Computed values

Formula	Symmetry	Functional	Absorption of a small sphere in water (400 to 700 nm) [μm²/μm³]	Absorption of a small sphere in water (700 to 1350 nm) [μm²/μm³]
Zr2InC MAX phase	P63/mmc	r²SCAN	15	5.4
CoIrPd intermetallic	#59	r²SCAN	9.7	2.4
TbGa2 intermetallic	#191	r²SCAN	13	7.2
PtSnSb (platinum tin antimonide)	#14	r²SCAN	9.6	6.3
Mg5PtAu6 intermetallic	#71	r²SCAN	16	2.5
Hf2Pd intermetallic	#139	r²SCAN	14	4.8
La4ZnSe2S	#10	r2SCAN+rVV10	29	9.1
ScHf5Zn6 intermetallic	#71	r²SCAN	14	3.8
PrMg intermetallic	#221	r²SCAN	19	4.8
CrSeS	R3m	r2SCAN+rVV10	13	10
SrIn5Al intermetallic	#123	r²SCAN	13	2.4
Mg5Ga2Sn2 intermetallic	#64	r²SCAN	9.9	2.2
Sr5Ag2Au intermetallic	#140	r²SCAN	49	6.0
ordered CaMg0.5Zn0.5	#123	r²SCAN	34	7.1
Y2Fe intermetallic	#139	r2SCAN+rVV10	22	5.6
BaIrSn intermetallic	#12	r²SCAN	18	5.9
Sr2FeZrO6	P4/mmm	r2SCAN+U	7.5	7.8
Hf2MoNi	P4/mmm	r²SCAN	14	5.1
Ca3Pt9SiB2	P-3m1	r²SCAN	17	4.7
MgZr2S4 (magnesium zirconium sulfide)	#10	r²SCAN	9.8	23
Nb3Si2 (niobium silicide)	#127	r²SCAN	13	4.7
MgAg2Ga intermetallic	#123	r²SCAN	16	1.8
Zn3Al intermetallic	#12	r²SCAN	6.9	0.56
FeNiRhGa intermetallic	#216	r²SCAN	12	8.2